crystal & case & method & remark & thermochemical threshold energy at 0 K [eV] \\
\hline
gas-phase dissociative ionization e⁻ + Ti(NMe2)(OH)3 → Ti(NMe2)(OH)2 + OH⁺ + 2 e⁻ & - & CCSD(T)//ωB97X-D3(BJ) & not checked against measurements & 17.62 \\
gas-phase dissociative ionization e⁻ + Ti(CH2tBu)Cl3 → Ti(CH2tBu)Cl2⁺ (rearranged) + Cl + 2 e⁻ & - & PBE0-D3(BJ)//ωB97X-D3(BJ) & not checked against measurements & 11.12 \\
gas-phase dissociative electron attachment e⁻ + SbMe2Ph → SbMePh⁻ + CH3 & - & CCSD(T)//ωB97X-D3(BJ) & not checked against measurements & 1.16 \\
gas-phase ion-pair formation e⁻ + HNsBu2 → CH3CH2CHNHCH(CH3)CH2CH3⁺ + CH3⁻ + e⁻ & parent molecule: di-sec-butylamine & CCSD(T)//ωB97X-D3(BJ) & not checked against measurements & 8.34 \\
the gas-phase dissociative ionization e⁻ + TiCl3(dmp) → TiCl3 + dmp⁺ (rearranged) + 2 e⁻ & dmp: 3-dimethylaminopropyl & ωB97M-V//ωB97X-D3(BJ) & not checked against measurements & 7.58 \\
gas-phase dissociative ionization e⁻ + ZnHPh → ZnPh⁺ + H + 2 e⁻ & - & CCSD(T)//ωB97X-D3(BJ) & not checked against measurements & 10.51 \\
the gas-phase dissociative ionization e⁻ + MoCl3(OEt) → MoCl2(OEt)⁺ + Cl + 2 e⁻ & - & CCSD(T)//ωB97X-D3(BJ) & not checked against measurements & 11.17 \\
gas-phase ion-pair formation e⁻ + PdF(hfac) → Pd(hfac)⁺ + F⁻ + e⁻ & hfac: hexafluoroacetylacetonato & ωB97M-V//ωB97X-D3(BJ) & not checked against measurements & 8.66 \\
gas-phase dissociative electron attachment e⁻ + VCl3(OtBu) → VCl2(OtBu) + Cl⁻ & - & B2GP-PLYP-D3(BJ)//ωB97X-D3(BJ) & not checked against measurements & -0.12 \\
gas-phase dissociative electron attachment e⁻ + Pt(MeCp)Me2(NH2) → Pt(MeCp)Me2 + NH2⁻ & - & r²SCAN-D4//ωB97X-D3(BJ) & not checked against measurements & 1.52 \\
gas-phase dissociative ionization e⁻ + Ge(NMe2)2 → Ge(NMe2) + NMe2⁺ (rearranged) + 2 e⁻ & - & PBE0-D3(BJ)//ωB97X-D3(BJ) & not checked against measurements & 8.65 \\
gas-phase dissociative electron attachment e⁻ + Ru(CO)2(tBu-dad) → Ru(CO)2 + tBu-dad⁻ & tBu-dad: 1,4-di-tert-butyl-1,4-diazabutadiene & ωB97M-V//ωB97X-D3(BJ) & not checked against measurements; a ground state's spin is unsure & 2.59 \\